La2MgIr4Ga3 (P-4m2) was studied in DFT-r2SCAN, where its volume per atom equals 19.2 Å³ per atom.

Within DFT-HSE06, AgPS₃ (C2/m, monoclinic) is found to have a theoretical band-gap energy of 2.34 eV.

intermetallic SrMgAl (Pnma, orthorhombic) was studied in DFT-r2SCAN, where its electronic DOS at the Fermi energy equals 0.75 per eV per atom.

intermetallic Y₂Co₂Al (C2/c, monoclinic) was studied in DFT-r2SCAN, where its average Bader volume of Y equals 16.2 Å3, its average Bader volume of Co equals 22.3 Å3 and its average Bader volume of Al equals 16.9 Å3.

the lithium protactinium neptunium sulfide Li₃PaNp₃S₈ (R-3m, rhombohedral) was studied in r²SCAN shifted to the HSE06 gap, where its ordinary index n_o at 589 nm (E ⊥ c) equals 3.45 and its refractive index at 589 nm for light polarized along c equals 2.16.

Within DFT-r2SCAN, K₂B₂S₇ (C2/c, monoclinic) is found to have an average electron effective mass of 0.99 m_e.

Within DFT-r2SCAN, intermetallic Au₄Ga (Cmmm, orthorhombic) is found to have a 5d-projected electron count per Au site in the occupied bands of 9.7, a barycentre of the filled part of the Au 5d band referenced to the Fermi energy of -4.69 eV, a 4s-projected electron count per Ga site in the occupied bands of 1.4, a barycentre of the filled part of the Ga 4s band referenced to the Fermi energy of -7.12 eV, a 4p-projected electron count per Ga site in the occupied bands of 2.4 and a barycentre of the filled part of the Ga 4p band referenced to the Fermi energy of -4.27 eV.

MgRhSn (P-62m) was studied in DFT-r2SCAN, where its maximum ρλ over the transport axes equals 16.0 ×10⁻¹⁶ Ω m².